First-principles data

[r2SCAN meta-GGA] corundum-type In2S3, Sb_S center, on 1 of 24 sublattice sites: substitution energy = 2.8 eV
[HSE06 hybrid DFT] NiSiO3 in C2/c, (001) surface, film 4.9 angstroms in thickness: net magnetization = 0.4 μB per atom
[PET-OMat-S (machine-learned potential)] LaRuSn3 in I4mm: frequency of the lowest Γ-point optical mode (negative values denote imaginary frequencies) = 64.95 cm-1
[DFT (PBEsol)] Ba3Sr5Ca2Zn2 in Imm2: compression modulus = 15 GPa